First-principles data

amorphous InGaZnO_x (In/Ga/Zn molar ratio 3/2/1), O atom (neighbours Ga at 1.88 Å (which has 4 O), In at 2.13 Å (6 O), In at 2.26 Å (6 O)), defect-free, quenched sample 5, 1 eV broadening, energy scale calibrated to ZnO's measured peak / r2SCAN with a full core hole (remark: not checked against measurements; a learned potential made the glass) / peak cross-section of the O K-edge absorption (the only peak): 1.22 Mb
BiSbTe3 in P2/m, Ga dopant on a Sb site, an ordered alloy / DD-RSH-CAM (remark: a further charge may be stable; a charge may not be stable; a lower state may be missing; this method missed its lab check) / lowest stable charge: -2 e
wurtzite zinc oxide, complex formed by an In dopant on a Zn site and a Cu dopant on a Zn site, charge +1, spin 1/2, about C1 symmetry, nucleus: Cu with 4 O at 1.91 to 2.14 Å, part of the defect and with the most spin / DD-PBE0 on HSE06 geometries (remark: not checked against measurements) / quadrupole coupling eQVzz/h of ⁶³Cu: 124 MHz
clean Pt(111) single-crystal surface, ordered monolayer of the phosphonic acid C2H7O3P (R-PO(OH)2 → RPO3H* + ½ H2, R = ethyl) / rev-vdW-DF2 (remark: not checked against measurements; a small difference, which magnifies errors) / reaction energy per added molecule (on going from 3.75 to 4.28 per nm², negative if favourable): -0.7 eV
hydroxylated hexagonal La2O3(0001), with 10.0 OH per nm², C atom (bonded to 3 H and C; one of 2 alike) of intact adsorbed acetylacetone (enol), coverage 0.83 per nm² / HSE06 ΔSCF on r2SCAN+rVV10 geometries (remark: not checked against measurements; one of several forms of this termination; the surface is metastable, as it has a lower form; at best metastable, as a reacted form is lower; a bond of the surface opens; a little less sure, as it converged slowly) / core-level C 1s binding-energy shift (relative to C bonded to 3 H and C in gaseous Hacac, a mean over 2 such atoms): -2.42 eV
β-Si3N4 in P63/m, Ag on Si's site, charge 0, spin 3/2, about Cs symmetry, nucleus: Si with 4 N at 1.72 to 1.73 Å, 1.73 Å from the atom with the most spin, the lower in axial coupling's size of 2 such / HSE06 hybrid DFT / net spin on the atom (in its Voronoi cell): 0.003 electrons / net s spin on the atom (in its PAW sphere): -0.003 electrons / net p spin on the atom (in its PAW sphere): -0.005 electrons / net d spin on the atom (in its PAW sphere): 0.006 electrons
ZnTe in F-43m, N on Te's site, charge -1, no free-carrier scattering, 1e20 defects/cm³ / PBEsol (partly with r2SCAN force constants) + T-matrix and Boltzmann transport (remark: the same calculation in r2SCAN missed its lab check on dopants that give free carriers; the defect's scattering is probably a little low) / reduction of the lattice thermal conductivity at 300 K: 34 % / added thermal resistivity at 300 K: 24 m K/kW
RuCl2(CO)3 adsorbed on Ru(0001) precovered with 15.7 Zn per nm², 1.02 nm² cell / RPBE//rev-vdW-DF2 (remark: the same calculation in rev-vdW-DF2 missed its lab check on clean surfaces; it may split as it lands; an adsorbed state may be short-lived) / change in adsorption energy from the clean surface (positive if weaker): 1.96 eV